{"formula": "CoSrN", "sg": "Pbcm", "xc": "PBEsol", "K_0 [GPa]": 70}
{"formula": "HfSr2S4", "sg": "Pbam", "xc": "r2SCAN+rVV10", "K_0 [GPa]": 60}
{"formula": "Mn3In2Ga2Al2Te12", "sg": "Pmm2", "xc": "r2SCAN+rVV10", "K_0 [GPa]": 30}
{"formula": "MnTi2N", "sg": "P63/mmc", "xc": "r2SCAN", "K_0 [GPa]": 131}
{"formula": "IrNi2O4", "sg": "Immm", "xc": "r2SCAN+U", "K_0 [GPa]": 151}
{"formula": "ordered Zr0.5Ti0.5Mn2", "sg": "P63mc", "xc": "r2SCAN", "K_0 [GPa]": 83}
{"formula": "In2RuMnSc4", "sg": "P4/mmm", "xc": "r2SCAN", "K_0 [GPa]": 86}
{"formula": "FeTlTe2", "sg": "Fdd2", "xc": "r2SCAN+rVV10", "K_0 [GPa]": 24}
{"formula": "Lu3NiFe2O9", "sg": "Cc", "xc": "r2SCAN+U", "K_0 [GPa]": 168}
{"formula": "Zn2OS", "sg": "I-42d", "xc": "r2SCAN", "K_0 [GPa]": 108}
{"formula": "Ti5Ba2LiO13", "sg": "Cm", "xc": "r2SCAN+U", "K_0 [GPa]": 114}
{"formula": "NiBe4O5", "sg": "R3m", "xc": "r2SCAN", "K_0 [GPa]": 207}
{"formula": "Mn2W", "sg": "P63/mmc", "xc": "r2SCAN", "K_0 [GPa]": 157}
{"formula": "Ti3Mn3Si2As", "sg": "P-62m", "xc": "r2SCAN", "K_0 [GPa]": 123}
{"formula": "TcLiO4", "sg": "P-1", "xc": "r2SCAN", "K_0 [GPa]": 28}
{"formula": "Ge3N4", "sg": "P31c", "xc": "r2SCAN", "K_0 [GPa]": 186, "experiment": "bulk modulus = 178 GPa (α)"}